Calculated properties

We ran MS-B86bl on a neutral Sr vacancy in SrZrO3 (space group C2/m) (40-atom cell) (remark: doubtful: the moment doesn't fit the electron count, so bands are partly filled on this k-mesh) and found that its total magnetization of the cell is 1.085 Bohr magnetons and its max. atomic spin moment m$_s$ is 0.220 Bohr magnetons.
When nickel at the aluminum position (6-fold site) in sillimanite (Al$_2$O$_5$Si) (space group Pnma, no. 62) (substituted fraction x = 1/8) is calculated with optB88-vdW, the total magnetization of the cell is 1 Bohr magnetons and the max. atomic spin moment m$_s$ is 0.789 Bohr magnetons.